Formula  System  Theory  Remark  Result
amorphous oxide of In and Zn in the atomic ratio 1:1  hydroxyl's O at interstitial H (charge +1)  LAK with a full core hole on r2SCAN geometries  such values missed their lab check; a learned potential made the glass; some sites aren't minima in HSE06; some sites include a lasting rearrangement of the glass  shift in the centre of gravity of the O K-edge absorption with respect to the same atom in the absence of the defect, mean across 28 sites 1.06 eV; shift in the centre of gravity of the O K-edge absorption with respect to the same atom in the absence of the defect, minimum across 28 sites 0.74 eV; defect-induced shift of the O K-edge XAS centroid for the same atom (highest of 28 sites) 1.67 eV; O K-edge NEXAFS centroid shift scatter (1σ, N = 28 sites) 0.24 eV; defect-induced shift of the O K-edge XANES centroid for the same atom (mean of the 9 sites with 2 In + 1 Zn coordination) 1.06 eV; centroid shift of the O K-edge X-ray absorption, same atom with versus without the defect, mean over 8 sites bonded to 3 In 1.19 eV
non-crystalline Ga2O3  hydroxyl's O at interstitial H (charge +1)  r2SCAN with a full core hole  such values missed their lab check; a learned potential made the glass; some sites include a lasting rearrangement of the glass  shift in the centre of gravity of the O K-edge absorption with respect to the same atom in the absence of the defect, mean across 31 sites 0.86 eV; shift in the centre of gravity of the O K-edge absorption with respect to the same atom in the absence of the defect, minimum across 31 sites 0.26 eV; defect-induced shift of the O K-edge XAS centroid for the same atom (highest of 31 sites) 1.26 eV; O K-edge NEXAFS centroid shift scatter (1σ, N = 31 sites) 0.27 eV; centroid shift of the O K-edge X-ray absorption, same atom with versus without the defect, mean over 26 sites bonded to 2 Ga 0.91 eV; centroid shift of the O K-edge X-ray absorption, same atom with versus without the defect, mean over 5 sites bonded to 3 Ga 0.63 eV